Calculated properties

r²SCAN+rVV10 predicts that Ba3Sc2O5I2 in I4/mmm has an in-plane electron effective mass m*ab of 0.58 m_e. DFT (r2SCAN) gives takedaite (calcium orthoborate) a B NQCC (absolute value) of 2.67 MHz, a highest zero-field quadrupole resonance frequency of the B nuclei of 1.34 MHz, a Vzz(O) of -4.93 ×10²¹ V/m², an oxygen electric field gradient (EFG) asymmetry parameter of 0.95, an O NQCC (absolute value) of 3.05 MHz and a highest zero-field quadrupole resonance frequency of the O nuclei of 0.814 MHz. hybrid DFT (HSE06) gives CaBiMnO5 in P2_1/c a largest absolute integrated magnetization in any Mn atomic sphere of 1.55 Bohr magnetons. r²SCAN shifted to the HSE06 gap gives Cu6SnWSe8 in F-43m a long-wavelength refractive index of 2.96, an electronic part of the relative permittivity (εel) of 8.78, a n(589 nm) of 3.38, an energy at which direct absorption first reaches 1 per micrometre of 1.07 eV, a calculated absorption edge offset above Eg of 0.01 eV and an energy at which direct absorption first reaches 10 per micrometre of 2.05 eV. DFT (r2SCAN) gives Ba9Nb2O(CN2)N8 in P-1 an average partial charge on barium by Bader partitioning of 1.40 e, an average partial charge on niobium by Bader partitioning of 2.16 e, an average partial charge on carbon by Bader partitioning of 1.59 e, an average partial charge on oxygen by Bader partitioning of -1.47 e and an average partial charge on nitrogen by Bader partitioning of -1.71 e. r²SCAN+U shifted to the HSE06 gap gives Na2FeReO6 in R-3 a calculated absorption edge offset above Eg of 0.11 eV, an energy at which direct absorption first reaches 10 per micrometre of 3.03 eV, a linear absorption coefficient (direct transitions, 589 nm) of 0.00 per μm and a maximum theoretical PV efficiency for a 0.5-micrometer-thick absorber (direct absorption only) of 7.8 %. hybrid DFT (HSE06) predicts that NiAl2Se4 in R-3m has a calculated band gap of 2.09 eV. DFT (r2SCAN) gives AgGa9Al2 in C2/m a ρ × λ (worst axis) of 11.8 ×10⁻¹⁶ Ω m². DFT (r2SCAN) predicts that MnPt6Cu in Fm-3m has an elastic shear modulus of 82.7 GPa, an elastic modulus (E) of 222 GPa, a Poisson coefficient of 0.34, a D_calc of 18.2 g/cm³, a bulk modulus B of 233 GPa and an A^U of 0.35. DFT (r2SCAN) gives Ca2AgSi3 in Fmmm a formation energy per atom of -0.52 eV/atom. r²SCAN + SOC gives Cd2Cl3F in C2/m a spin splitting of the valence band of 0.00 meV, a linear-in-k valence-band spin-splitting parameter of 0.00 eV Å, a conduction-band spin splitting Δc of 0.00 meV and a k-linear conduction-band spin-splitting coefficient of 0.00 eV Å. DFT (r2SCAN) predicts that PdPt4 in Immm has a formation energy per atom of -0.02 eV/atom. r²SCAN+U predicts that Na3Mn2O6 in C2 has a magnetic polarization J of 0.47 T and a P(EF) of 100 %. DFT (r2SCAN) predicts that the 193Ir Mössbauer spectrum of Sr2Ir2In in Immm has a δIS (Ir, rel. to Ir metal) of 1.34 mm/s. r²SCAN+rVV10 predicts that C14H10ClN3O4 in P-1 has a formation energy per atom of -0.20 eV/atom. DFT (r2SCAN) predicts that BaEuAg2P2 in P-3m1 has a net magnetization of 1.17 μB/atom.